Calculated properties

We ran DFT (LDA) on the (11-20) wurtzite boron nitride surface (6.4 Å film) and found that its electron affinity is 3.25 eV. Measurements on BN (cubic, F-43m) find an electron affinity of -0.3 eV.